- C11H11BrO2S (Cc): r2SCAN+SOC SOC-induced valence-band spin splitting 0.00 meV, spin splitting ΔCB 0.00 meV
- La4Ti3O12 (P-1): r2SCAN+SOC SOC-induced valence-band spin splitting 0.00 meV, valence-band spin-splitting constant 0.00 eV Å, spin splitting ΔCB 0.00 meV, linear spin-splitting coefficient of the conduction band 0.00 eV Å
- CaGeP2 (I-42d): r2SCAN+SOC SOC-induced valence-band spin splitting 0.00 meV, spin splitting ΔCB 5 meV
- Cs3KHg2Cl8 (P-3m1): r2SCAN+SOC SOC-induced valence-band spin splitting 0.00 meV, valence-band spin-splitting constant 0.00 eV Å, spin splitting ΔCB 0.00 meV, linear spin-splitting coefficient of the conduction band 0.00 eV Å
- C10H6O4 (P21/c): r2SCAN+SOC SOC-induced valence-band spin splitting 0.00 meV, valence-band spin-splitting constant 0.00 eV Å, spin splitting ΔCB 0.00 meV, linear spin-splitting coefficient of the conduction band 0.00 eV Å
- C6H11O5N (P1): r2SCAN+SOC SOC-induced valence-band spin splitting 0.00 meV, spin splitting ΔCB 0.00 meV
- HfZr2Ni4Bi2Sb2 (I-42m): r2SCAN+SOC SOC-induced valence-band spin splitting 7 meV, valence-band spin-splitting constant 0.11 eV Å, spin splitting ΔCB 0.00 meV
- Tl5NbS4Cl2 (Amm2): r2SCAN+SOC SOC-induced valence-band spin splitting 2 meV, valence-band spin-splitting constant 0.07 eV Å, spin splitting ΔCB 230 meV, linear spin-splitting coefficient of the conduction band 1.1 eV Å
- LiZnBr3 (P21/m): r2SCAN+SOC SOC-induced valence-band spin splitting 0.00 meV, valence-band spin-splitting constant 0.00 eV Å, spin splitting ΔCB 0.00 meV, linear spin-splitting coefficient of the conduction band 0.00 eV Å
- C9H10ClF2NPd (P-1): r2SCAN+SOC SOC-induced valence-band spin splitting 0.00 meV, valence-band spin-splitting constant 0.00 eV Å, spin splitting ΔCB 0.00 meV, linear spin-splitting coefficient of the conduction band 0.00 eV Å
- Ba4Te2SeS (P2/m): r2SCAN+SOC SOC-induced valence-band spin splitting 0.00 meV, valence-band spin-splitting constant 0.00 eV Å, spin splitting ΔCB 0.00 meV, linear spin-splitting coefficient of the conduction band 0.00 eV Å
- C9H10N2O4 (P-1): r2SCAN+SOC SOC-induced valence-band spin splitting 0.00 meV, valence-band spin-splitting constant 0.00 eV Å, spin splitting ΔCB 0.00 meV, linear spin-splitting coefficient of the conduction band 0.00 eV Å
- YZnB5O10 (P21/c): r2SCAN+SOC SOC-induced valence-band spin splitting 0.00 meV, valence-band spin-splitting constant 0.00 eV Å, spin splitting ΔCB 0.00 meV, linear spin-splitting coefficient of the conduction band 0.00 eV Å
- C14H14N2Na2O5 (Pc): r2SCAN+SOC SOC-induced valence-band spin splitting 0.00 meV, spin splitting ΔCB 0.00 meV
- Tc3Se4I (P21/c): r2SCAN+SOC SOC-induced valence-band spin splitting 0.00 meV, valence-band spin-splitting constant 0.00 eV Å, spin splitting ΔCB 0.00 meV, linear spin-splitting coefficient of the conduction band 0.00 eV Å
- Cs2PoI4 (I4/mmm): r2SCAN+SOC SOC-induced valence-band spin splitting 0.00 meV, valence-band spin-splitting constant 0.00 eV Å, spin splitting ΔCB 0.00 meV, linear spin-splitting coefficient of the conduction band 0.00 eV Å
- K3Li(SeO4)2 (P-3m1): r2SCAN+SOC SOC-induced valence-band spin splitting 0.00 meV, valence-band spin-splitting constant 0.00 eV Å, spin splitting ΔCB 0.00 meV, linear spin-splitting coefficient of the conduction band 0.00 eV Å
- Mg3O(OH)4 (P-3m1): r2SCAN+SOC SOC-induced valence-band spin splitting 0.00 meV, valence-band spin-splitting constant 0.00 eV Å, spin splitting ΔCB 0.00 meV, linear spin-splitting coefficient of the conduction band 0.00 eV Å
- Ba2Ag2HfSe5 (C2/m): r2SCAN+SOC SOC-induced valence-band spin splitting 0.00 meV, valence-band spin-splitting constant 0.00 eV Å, spin splitting ΔCB 0.00 meV, linear spin-splitting coefficient of the conduction band 0.00 eV Å
- Na3B6O10Br (Pnma): r2SCAN+SOC SOC-induced valence-band spin splitting 0.00 meV, valence-band spin-splitting constant 0.00 eV Å, spin splitting ΔCB 0.00 meV, linear spin-splitting coefficient of the conduction band 0.00 eV Å
- TlAlF4 (C2/c): r2SCAN+SOC SOC-induced valence-band spin splitting 0.00 meV, valence-band spin-splitting constant 0.00 eV Å, spin splitting ΔCB 0.00 meV, linear spin-splitting coefficient of the conduction band 0.00 eV Å
- Rb2MgTiS4 (I-4): r2SCAN+SOC SOC-induced valence-band spin splitting 26 meV, spin splitting ΔCB 0.00 meV
- Sc2O2Se (Fddd): r2SCAN+SOC SOC-induced valence-band spin splitting 0.00 meV, valence-band spin-splitting constant 0.00 eV Å, spin splitting ΔCB 0.00 meV, linear spin-splitting coefficient of the conduction band 0.00 eV Å
- TaTeBr9 (P21/m): r2SCAN+SOC SOC-induced valence-band spin splitting 0.00 meV, valence-band spin-splitting constant 0.00 eV Å, spin splitting ΔCB 0.00 meV, linear spin-splitting coefficient of the conduction band 0.00 eV Å